Task: estimate the r2SCAN result for Ni8Al2P in Immm (uniaxial strain ε = -1.2% along [100]).
Answer: cell volume per atom 11.1 A^3/atom

Q: What does PBEsol give for Ni3Si in Fm-3m?
A: The cell volume per atom is 10.5 A^3/atom.